Formula; Symmetry; System; Method; Result; observed
wurtzite CdS(11-20) surface; -; d_slab = 8.3 Å; HSE06@PBE; ionization energy 6.8 eV; CdS (P63mc): ionisation energy = 7.21 eV
trigonal Sc2Ge2S5; P-3m1; two-dimensional (2D) nanosheet, 1-layer-thick film; rev-vdW-DF2; energy of formation -1.2 eV/atom; -
O1-NiO2; P-3m1; sheet, 1 layer; LDA; ionization energy 8.7 eV; -
orthorhombic TiIrO4; Cmmm; neutral iridium vacancy (V_{Ir}), 24 atoms per supercell; revPBE; density of states within about 0.4 eV of the Fermi level 0.523 states/eV per atom; -
orthorhombic Na2LiGaAs2(110) surface; Cmce; d_slab = 9.2 Å; HSE06@PBE; ionization energy 4.4 eV; -
hexagonal Na6MgO4; P63mc; -; HSE06; "calculated widest gap near the Fermi level 3.523 eV; calculated gap between filled and empty levels 3.523 eV"; -
monoclinic Ta2Mo2AsP3; Cm; neutral tantalum vacancy (V_{Ta}) (site 1 of 2), 24 atoms per supercell; r2SCAN; density of states within about 0.4 eV of the Fermi level 0.352 states/eV per atom; -
trigonal MoCoGe; P31m; -; PBE; "density of states within about 0.4 eV of the Fermi level 1.005 states/eV per atom; spin polarisation near the Fermi level -16.03 %; largest spin moment on one atom 0.843 μB"; -